Within DFT-PBEsol, Ni$_3$Ir$_2$ (space group I4/mmm, No. 139) is found to have a crystallographic density D$_x$ of 15.57 g cm⁻³, a lattice parameter a of 2.630 Å and an average Ir-site bond length (12 nearest neighbors) of 2.581 Å.

Within BEEF-vdW, beta-oxygen (O) is found to have a net magnetic moment μ of 1.00 μ_B/atom.

Within v2-sregTM, Cr$_4$Ge$_2$CN (space group P$\bar{3}$m1, No. 164) (spin polarization neglected) is found to have a D(E) averaged from about 0.4 eV below to about 0.4 eV above E$_F$ of 1.028 states/eV per atom.

RuMoS4Cl (space group P4/nmm) was studied in vdW-DF2 (remark: without LO-TO splitting), where its ω$_{max}$(Γ) equals 464 cm-1.

Within DFT-PBEsol, TiTa (space group P4/nmm, No. 129) ((100)-plane biaxial strain: +3%, cell clamped out of plane) is found to have a D(E) averaged from about 0.2 eV below to about 0.2 eV above E$_F$ of 1.902 states/eV per atom, a mean Fermi speed of 3.140 10⁵ m/s, an E$_{strain}$ of 27.71 meV atom⁻¹ and an average in-plane stress (tensile positive) of 8.353 GPa.

Within DFT-r2SCAN, Ni$_5$Sn (space group P$\bar{6}$2m, No. 189) is found to have a net magnetic moment μ of 0.28 μ_B/atom.

ordered MgS$_{0.2}$Se$_{0.8}$ (space group Immm, No. 71) was studied in DFT-PBEsol, where its formation energy from the elements equals -1.30 eV/atom.

Within MGGAC, ordered Ga$_{0.75}$Al$_{0.25}$P$_{0.25}$As$_{0.75}$ (space group Pmm2, No. 25) (uniaxially strained by +3% along [100], zero transverse strain) is found to have a calculated direct gap E$_g$,dir of 1.990 eV.

Within DFT-HSE06, Sc6ZrSnO2 (space group Cm) is found to have a D(E) averaged from about 0.2 eV below to about 0.2 eV above E$_F$ of 0.647 states/eV per atom.

Within DFT-PBEsol, ordered Ga$_{0.8}$Al$_{0.2}$As (space group I$\bar{4}$, No. 82) (ε$_{biax}$ = +1% in the (001) plane) is found to have a lowest optical phonon frequency at Γ (imaginary shown as negative) of 85.78 cm-1.

Within DFT-r2SCAN, vanadium(IV) oxide(R) (+−+− spin arrangement) (remark: doubtful) is found to have a maximum spin magnetic moment on a single atom of 0.772 Bohr magnetons and an E − E(FM start) of 138.0 meV per V atom.

Hg4Se3S (space group P-1) was studied in r2SCAN+D4, where its median energy of optical transitions equals 4.368 eV.